Formula  Symmetry  Theory  Conduction-band effective mass [m0]
ordered Cs0.25Rb0.5Li0.25F  Imm2, no. 44  r2SCAN+D3(BJ)  0.51